First-principles data

amorphous SiO₂ with 4.1×10¹⁴ OH/cm², tetrakis(dimethylamido)molybdenum adsorbed on a full inhibitor layer of (dimethylamino)trimethylsilane (bound by SiMe3(NMe2) + H* → SiC3H9* + C2H7N; 2.8 per nm²), 1.45 nm² supercell, gas pressure 10 Pa by transition-state theory on rev-vdW-DF2//r²SCAN+rVV10 (remark: not checked against measurements; one patch of a glass that a learned potential made; the slab has a lower form; with estimated vibrations) -> log10 of the equilibrium fractional coverage by the intact molecule, ignoring reactions (250 °C) -11.5
clean Ru(0001), tetrakis(dimethylamido)hafnium adsorbed on a full inhibitor layer of benzaldehyde (bound by benzaldehyde → C7H5O* + ½ H2; 2.5 per nm²), 1.57 nm² supercell, gas pressure 10 Pa by transition-state theory on r²SCAN+rVV10 (remark: not checked against measurements; with estimated vibrations) -> log10 of the equilibrium fractional coverage by the intact molecule, ignoring reactions (250 °C) -7.1
amorphous Si₃N₄ surface with 4.3 NH₂ nm⁻² and 4.3 NH nm⁻², 1-hexyne adsorbed, 1.16 nm² supercell, gas pressure 10 Pa by transition-state theory on rev-vdW-DF2//r²SCAN+rVV10 (remark: not checked against measurements; one patch of a glass that a learned potential made; the slab has a lower form) -> log10 of the equilibrium fractional coverage by the intact molecule, ignoring reactions (250 °C) -7.0
clean W(110), (cyclopentadienyl)tris(dimethylamido)hafnium adsorbed on a full inhibitor layer of pyridine (bound by pyridine → C5H4N* + ½ H2; 4.7 per nm²), 1.48 nm² supercell, gas pressure 10 Pa by transition-state theory on rev-vdW-DF2//r²SCAN+rVV10 (remark: not checked against measurements; with estimated vibrations) -> log10 of the equilibrium fractional coverage by the intact molecule, ignoring reactions (250 °C) -10.4